First-principles data

Task: estimate the DFT (PBE) result for a (110) slab of SiO2 (space group I-4) (thickness t = 6.3 Å).
Answer: mean nearest-neighbour distance 1.588 Å, film thickness measured between the outermost atomic centers 5.788 Å and min. internuclear distance 1.523 Å

Task: estimate the DFT (PBE) result for a (001) slab of CoNiAl2 (space group Cmcm) (thickness t = 4.1 Å).
Answer: mean nearest-neighbour distance 2.470 Å, film thickness measured between the outermost atomic centers 2.219 Å and min. internuclear distance 2.461 Å

Q: What does DFT (PBEsol) give for a (100) slab of ordered Cs0.5Rb0.5O (space group Imm2) (thickness t = 6.3 Å)?
A: The mean nearest-neighbour distance is 2.158 Å, the film thickness measured between the outermost atomic centers is 4.236 Å and the min. internuclear distance is 1.497 Å.

Task: estimate the DFT (PBEsol) result for a (11-20) slab of ordered SnSe0.5Te0.5 (space group R-3m) (thickness t = 4.3 Å).
Answer: mean nearest-neighbour distance 2.794 Å, film thickness measured between the outermost atomic centers 2.101 Å and min. internuclear distance 2.742 Å

Task: estimate the DFT (PBE) result for a (10-11) slab of SrAl2Si2 (space group P-3m1) (thickness t = 6.5 Å).
Answer: mean nearest-neighbour distance 2.585 Å, film thickness measured between the outermost atomic centers 5.999 Å and min. internuclear distance 2.396 Å

Task: estimate the DFT (PBE) result for a (11-20) slab of Cs2O (space group R-3m) (thickness t = 6.4 Å).
Answer: mean nearest-neighbour distance 2.663 Å, film thickness measured between the outermost atomic centers 4.490 Å and min. internuclear distance 2.572 Å

Task: estimate the PBE+D3(BJ) result for a 2D sheet of Sb2S3 (space group C2/m) (layer count 1).
Answer: mean nearest-neighbour distance 2.503 Å, vertical height h between the lowest and highest atoms 6.652 Å, cell parameter a 3.785 Å and unit cell dimension b 13.95 Å

Task: estimate the DFT (PBE) result for a (11-20) slab of ordered Ga0.5Al0.5Sb (space group R3m) (thickness t = 6.6 Å).
Answer: mean nearest-neighbour distance 2.685 Å, film thickness measured between the outermost atomic centers 4.913 Å and min. internuclear distance 2.672 Å

Q: What does DFT (r2SCAN) give for a (110) slab of ordered Sr0.5Ca0.5Te (space group P4/mmm) (thickness t = 9.7 Å)?
A: The mean nearest-neighbour distance is 3.216 Å, the film thickness measured between the outermost atomic centers is 6.800 Å and the min. internuclear distance is 3.098 Å.

Q: What does DFT (PBE) give for a (11-20) slab of Ti2NCl (space group P-6m2) (thickness t = 7.5 Å)?
A: The mean nearest-neighbour distance is 2.165 Å, the film thickness measured between the outermost atomic centers is 7.215 Å and the min. internuclear distance is 1.965 Å.

Q: What does DFT (PBEsol) give for a (010) slab of InGaAlSb3 (space group Imm2) (thickness t = 6.7 Å)?
A: The mean nearest-neighbour distance is 2.698 Å, the film thickness measured between the outermost atomic centers is 5.091 Å and the min. internuclear distance is 2.654 Å.

Q: What does rev-vdW-DF2 give for a 2D sheet of InAlSeTe (space group P3m1) (layer count 1)?
A: The mean nearest-neighbour distance is 2.678 Å, the vertical height h between the lowest and highest atoms is 5.266 Å and the cell parameter a is 4.063 Å.

Q: What does DFT-LDA give for a (010) slab of NbW (space group Cmmm) (thickness t = 11.2 Å)?
A: The mean nearest-neighbour distance is 2.720 Å, the film thickness measured between the outermost atomic centers is 9.044 Å and the min. internuclear distance is 2.655 Å.

Q: What does PBE+D3(BJ) give for a 2D sheet of AgP2BiSe6 (space group R-3) (2 monolayers)?
A: The mean nearest-neighbour distance is 2.338 Å, the vertical height h between the lowest and highest atoms is 10.15 Å and the average interlayer spacing is 6.585 Å.

Q: What does DFT (PBEsol) give for a (010) slab of CrPd3Co2O6 (space group C2/m) (thickness t = 4.3 Å)?
A: The mean nearest-neighbour distance is 1.880 Å, the film thickness measured between the outermost atomic centers is 2.781 Å and the min. internuclear distance is 1.824 Å.

Task: estimate the DFT (PBEsol) result for the (100) surface of Co2HfSi2 (space group I4/mmm) (3.7 Å film).
Answer: mean nearest-neighbour distance 2.303 Å, film thickness measured between the outermost atomic centers 2.499 Å and min. internuclear distance 2.206 Å

Task: estimate the DFT (PBEsol) result for a (10-10) slab of wurtzite GaAs (thickness t = 13.9 Å).
Answer: mean nearest-neighbour distance 2.439 Å, film thickness measured between the outermost atomic centers 12.11 Å and min. internuclear distance 2.376 Å

Q: What does DFT (PBEsol) give for a (110) slab of B2 TiOs (space group Pm-3m) (thickness t = 8.7 Å)?
A: The mean nearest-neighbour distance is 2.589 Å, the film thickness measured between the outermost atomic centers is 6.512 Å and the min. internuclear distance is 2.524 Å.

Q: What does DFT (PBE) give for a (110)-oriented slab of MnPtSb (thickness ~11 Å, Re replacing the outermost Mn atoms)?
A: The mean nearest-neighbour distance is 2.646 Å, the vertical height h between the lowest and highest atoms is 9.259 Å and the substituent–host NN distance in the slab is 2.556 Å.

Task: estimate the DFT (PBEsol) result for a (100) slab of costibite CoSbS (thickness t = 7.2 Å).
Answer: mean nearest-neighbour distance 2.214 Å, film thickness measured between the outermost atomic centers 5.441 Å and min. internuclear distance 2.076 Å

Task: estimate the DFT (PBEsol) result for the (100) surface of NiZnGa4 (space group C2/m) (6.7 Å film).
Answer: mean nearest-neighbour distance 2.398 Å, film thickness measured between the outermost atomic centers 4.854 Å and min. internuclear distance 2.337 Å

Q: What does DFT (PBEsol) give for a (001) slab of ordered Zr0.2Ti0.8N (space group Immm) (thickness t = 7.6 Å)?
A: The mean nearest-neighbour distance is 2.014 Å, the film thickness measured between the outermost atomic centers is 6.010 Å and the min. internuclear distance is 1.962 Å.

Task: estimate the DFT (PBEsol) result for a (001) slab of Fe3Ni2 (space group Immm) (thickness t = 6.6 Å).
Answer: mean nearest-neighbour distance 2.399 Å, film thickness measured between the outermost atomic centers 5.156 Å and min. internuclear distance 2.378 Å

Task: estimate the DFT (PBE) result for a (100) film of TiCu (about 8 Å thick, with Ag for the outermost Cu).
Answer: mean nearest-neighbour distance 2.650 Å, vertical height h between the lowest and highest atoms 6.781 Å and substituent–host NN distance in the slab 2.731 Å